When Fr3VOF5 (space group I4mm) is calculated with r2SCAN+U, the average atomic basin volume of francium from Bader analysis is 39.0 Å³, the average atomic basin volume of vanadium from Bader analysis is 6.9 Å³, the average atomic basin volume of oxygen from Bader analysis is 17.5 Å³ and the average atomic basin volume of fluorine from Bader analysis is 15.8 Å³.
We ran r2SCAN+U on MgNi2O4 (space group Cm) and found that its formation enthalpy is -1.54 eV atom⁻¹.
When CrV3Se6 (space group R3) is calculated with r²SCAN, the chromium 3d occupation number per atom is 4.8, the DOS-weighted average of E − E_F over occupied Cr 3d states is -2.46 eV, the vanadium 3d occupation number per atom is 3.7, the DOS-weighted average of E − E_F over occupied V 3d states is -1.83 eV, the selenium 4p occupation number per atom is 4.6 and the DOS-weighted average of E − E_F over occupied Se 4p states is -3.25 eV.
We ran r2SCAN+rVV10 shifted to the HSE06 gap on C15H9NO2 (space group P-1) and found that its index of refraction at 21° to the a-axis for a wavelength of 589 nm is 1.64, its refractive index at 589 nm for light polarized at 13° to b is 2.12 and its refractive index at 35° from [001] at a wavelength of 589 nm is 2.15.
We ran r2SCAN+U on Mg2WMoO6 (space group P21/c) and found that its μ_W is 0.50 Bohr magnetons and its μ_Mo is 1.73 Bohr magnetons.
When Li2PbGeO4 (space group Pmn21) is calculated with r2SCAN shifted to the HSE06 gap, the long-wavelength refractive index is 1.98, the electronic part of the relative permittivity (ε_el) is 3.92, the n at 589 nm is 2.04, the long-wavelength birefringence is 0.016, the Δn at 589 nm is 0.018 and the V_d is 23.
We ran r2SCAN+rVV10 on Y8Ge3TeSe4 (space group R-3m) and found that its ρλ product along the least favorable axis is 28.9 ×10⁻¹⁶ Ω m².
We ran r2SCAN+rVV10 on Cs2PaBr5Cl (space group I4mm) and found that its m*_DOS (electrons) is 7.7 m_e, its N_c at 300 K is 5.4e+20 cm⁻³, its CB1–CB2 separation within the CBM spin channel is 0.00 eV, its energy offset to the CBM of the other spin channel is 0.48 eV, its DOS effective mass m*_DOS (holes) is 23 m_e and its effective DOS N_v (T = 300 K) is 2.7e+21 cm⁻³.
When BaMg(SeO4)2 (space group R-3) is calculated with r2SCAN + SOC, the spin splitting of the valence band is 0.00 meV, the k-linear spin-splitting coefficient of the valence band is 0.00 eV Å, the energy separation of the spin-split conduction bands is 0.00 meV and the conduction-band spin-splitting constant α is 0.00 eV Å.
We ran r2SCAN+rVV10 on CsLiScBr5 (space group C2/c) and found that its formation enthalpy is -1.91 eV atom⁻¹.
When SbO2 (space group Pnna) is calculated with r2SCAN shifted to the HSE06 gap, the photon energy at which the direct absorption coefficient reaches 1 μm⁻¹ is 3.45 eV, the calculated absorption threshold measured from the band-gap energy is 0.15 eV, the photon energy at which the direct absorption coefficient reaches 10 μm⁻¹ is 4.26 eV, the α_direct at λ = 589 nm is 0.00 per μm and the ideal PCE at 0.5 μm absorber thickness (direct transitions only) is 1.6 %.
When Hf2TiN2 (space group C2/m) is calculated with r²SCAN, the Im ε_inter at ħω = 3 eV is 11 and the Im ε_inter at ħω = 5 eV is 6.3.
We ran r2SCAN+U shifted to the HSE06 gap on Sr2Ni(PO4)2 (space group P21/c) and found that its photon energy at which the direct absorption coefficient reaches 1 μm⁻¹ is 5.92 eV, its calculated absorption threshold measured from the band-gap energy is 0.60 eV, its photon energy at which the direct absorption coefficient reaches 10 μm⁻¹ is 6.39 eV, its α_direct at λ = 589 nm is 0.00 per μm and its ideal PCE at 0.5 μm absorber thickness (direct transitions only) is 0.0 %.
When SrAg2CoF8 (space group P1) is calculated with r2SCAN+U, the second-order elastic constant C45 is 9.7 GPa, the second-order elastic constant C46 is 2.1 GPa and the second-order elastic constant C56 is 3.6 GPa.
When VCrCo2 (space group P4/mmm) is calculated with r²SCAN, the μ_V is -0.13 Bohr magnetons, the μ_Cr is 2.27 Bohr magnetons and the μ_Co is 1.43 Bohr magnetons.
When NaAg2InBr6 (space group R3) is calculated with HSE, the calculated E_g (direct) is 2.49 eV and the calculated band gap with SOC is 2.47 eV.